First-principles data

compound	symmetry	functional	bulk modulus [GPa]
monoclinic Ca4Zn2As2BiSb	Cm	PET-OMAD-S+D3(BJ) (machine-learned potential)	48